First-principles data

According to HSE06 (partly with r2SCAN force constants) + T-matrix and Boltzmann transport, Mo on Si's site in diamond cubic Si (space group Fd-3m) (neutral, 2 unpaired electrons, 1e20 defects/cm³, 300 K, relaxation-time approximation) (remark: the same calculation in r2SCAN missed its lab check; leaves out scattering by the defect's spin or reorientation; from a small supercell, whose images affect the defect strongly) has a phonon frequency f_50 at 50% of the accumulated κph of 1.5 THz and a phonon mean free path at 50% cumulative thermal conductivity of 1200 nm.
At the PBEsol (partly with r2SCAN force constants) + T-matrix and Boltzmann transport level, Zr replacing Ga in wurtzite GaN (space group P63mc) (charge +1, no free-carrier scattering, 1e20 defects/cm³, 300 K, relaxation-time approximation) (remark: the same calculation in r2SCAN missed its lab check on dopants that give free carriers; the defect's scattering is probably a little low; from a small supercell, whose images affect the defect strongly) shows a phonon frequency f_50 at 50% of the accumulated κph of 2.6 THz and a phonon mean free path at 50% cumulative thermal conductivity of 380 nm.
According to PBEsol (partly with r2SCAN force constants) + T-matrix and Boltzmann transport, B replacing P in zinc-blende GaP (space group F-43m) (charge -2, no free-carrier scattering, 1e20 defects/cm³, 300 K, relaxation-time approximation) (remark: the same calculation in r2SCAN missed its lab check on dopants that give free carriers; the defect's scattering is probably a little low) has a phonon frequency f_50 at 50% of the accumulated κph of 1.8 THz and a phonon mean free path at 50% cumulative thermal conductivity of 740 nm.
According to HSE06 (partly with r2SCAN force constants) + T-matrix and Boltzmann transport, Pt replacing C in 3C-SiC (space group F-43m) (charge +2, no free-carrier scattering, 1e20 defects/cm³, 300 K, relaxation-time approximation) (remark: the same calculation in r2SCAN missed its lab check on dopants that give free carriers; the defect's scattering is probably a little low; from a small supercell, whose images affect the defect strongly) has a phonon frequency f_50 at 50% of the accumulated κph of 5.8 THz and a phonon mean free path at 50% cumulative thermal conductivity of 160 nm.
According to PBEsol (partly with r2SCAN force constants) + T-matrix and Boltzmann transport, interstitial Cu in cubic BP (charge +1, no free-carrier scattering, 1e20 defects/cm³, 300 K, relaxation-time approximation) (remark: the same calculation in r2SCAN missed its lab check on dopants that give free carriers) has a phonon frequency f_50 at 50% of the accumulated κph of 5.9 THz and a phonon mean free path at 50% cumulative thermal conductivity of 120 nm.
According to r2SCAN + T-matrix and Boltzmann transport, Au replacing In in cubic InP (space group F-43m) (neutral, 2 unpaired electrons, 1e20 defects/cm³, 300 K, relaxation-time approximation) (remark: this method missed its lab check; leaves out scattering by the defect's spin or reorientation; sensitive to a small gap between the defect's levels) has a phonon frequency f_50 at 50% of the accumulated κph of 1.8 THz and a phonon mean free path at 50% cumulative thermal conductivity of 100 nm.
At the PBEsol (partly with r2SCAN force constants) + T-matrix and Boltzmann transport level, interstitial F in zinc-blende InAs (space group F-43m) (charge -1, no free-carrier scattering, 1e20 defects/cm³, 300 K, relaxation-time approximation) (remark: the same calculation in r2SCAN missed its lab check on dopants that give free carriers; the defect's scattering is probably a little low; the host's gap nearly or wholly closes in this functional) shows a phonon frequency f_50 at 50% of the accumulated κph of 0.93 THz and a phonon mean free path at 50% cumulative thermal conductivity of 330 nm.
At the PBEsol (partly with r2SCAN force constants) + T-matrix and Boltzmann transport level, Co replacing Al in sapphire (Al2O3) (charge -1, 3 unpaired electrons, no free-carrier scattering, 1e20 defects/cm³, 300 K, relaxation-time approximation) (remark: the same calculation in r2SCAN missed its lab check on dopants that give free carriers; the defect's scattering is probably a little low; leaves out scattering by the defect's spin or reorientation) shows a phonon frequency f_50 at 50% of the accumulated κph of 4.2 THz and a phonon mean free path at 50% cumulative thermal conductivity of 48 nm.
At the HSE06 (partly with r2SCAN force constants) + T-matrix and Boltzmann transport level, a H substitutional in C (space group Fd-3m) (neutral, 1 unpaired electron, H relaxed off the site, 1e20 defects/cm³, 300 K, relaxation-time approximation) (remark: the same calculation in r2SCAN missed its lab check; leaves out scattering by the defect's spin or reorientation; from a small supercell, whose images affect the defect strongly) shows a phonon frequency f_50 at 50% of the accumulated κph of 5.5 THz and a phonon mean free path at 50% cumulative thermal conductivity of 1500 nm.
According to PBEsol (partly with r2SCAN force constants) + T-matrix and Boltzmann transport, C replacing O in rock-salt MgO (neutral, 2 unpaired electrons, 1e20 defects/cm³, 300 K, relaxation-time approximation) (remark: the same calculation in r2SCAN missed its lab check; leaves out scattering by the defect's spin or reorientation; the change in the bonds probably reaches beyond the atoms calculated) has a phonon frequency f_50 at 50% of the accumulated κph of 6.1 THz and a phonon mean free path at 50% cumulative thermal conductivity of 30 nm.
At the r2SCAN + T-matrix and Boltzmann transport level, Sn replacing Ga in GaSb-I (charge +1, no free-carrier scattering, 1e20 defects/cm³, 300 K, relaxation-time approximation) (remark: this method missed its lab check on dopants that give free carriers; the defect's scattering is probably a little low) shows a phonon frequency f_50 at 50% of the accumulated κph of 1.1 THz and a phonon mean free path at 50% cumulative thermal conductivity of 560 nm.
At the HSE06 (partly with r2SCAN force constants) + T-matrix and Boltzmann transport level, N replacing O in α-BeO (neutral, 1 unpaired electron, 1e20 defects/cm³, 300 K, relaxation-time approximation) (remark: the same calculation in r2SCAN missed its lab check; leaves out scattering by the defect's spin or reorientation) shows a phonon frequency f_50 at 50% of the accumulated κph of 10 THz and a phonon mean free path at 50% cumulative thermal conductivity of 61 nm.
At the r2SCAN + T-matrix and Boltzmann transport level, Co replacing Ga in ZnInGaO4 (zinc indium gallium oxide) (space group R3m) (ordered model, neutral, 2 unpaired electrons, 1e20 defects/cm³, 300 K, relaxation-time approximation) (remark: this method missed its lab check; leaves out scattering by the defect's spin or reorientation; the real, disordered material conducts heat much less well) shows a phonon frequency f_50 at 50% of the accumulated κph of 1.7 THz and a phonon mean free path at 50% cumulative thermal conductivity of 180 nm.
At the PBEsol (partly with r2SCAN force constants) + T-matrix and Boltzmann transport level, interstitial F in wurtzite ZnO (space group P63mc) (charge -1, no free-carrier scattering, 1e20 defects/cm³, 300 K, relaxation-time approximation) (remark: the same calculation in r2SCAN missed its lab check on dopants that give free carriers; the defect's scattering is probably a little low) shows a phonon frequency f_50 at 50% of the accumulated κph of 1.9 THz and a phonon mean free path at 50% cumulative thermal conductivity of 130 nm.
According to r2SCAN + T-matrix and Boltzmann transport, Cu replacing Ge in zinc-blende Ge0.5Si0.5 (ordered model, charge -1, no free-carrier scattering, 1e20 defects/cm³, 300 K, relaxation-time approximation) (remark: this method missed its lab check on dopants that give free carriers; rough, as its electronic state depends on the k-points; the real, disordered material conducts heat much less well; sensitive to a small gap between the defect's levels) has a phonon frequency f_50 at 50% of the accumulated κph of 2.8 THz and a phonon mean free path at 50% cumulative thermal conductivity of 81 nm.
At the r2SCAN + T-matrix and Boltzmann transport level, B on Al's site in zinc-blende AlAs (space group F-43m) (neutral, 1e20 defects/cm³, 300 K, relaxation-time approximation) (remark: this method missed its lab check) shows a phonon frequency f_50 at 50% of the accumulated κph of 1.9 THz and a phonon mean free path at 50% cumulative thermal conductivity of 410 nm.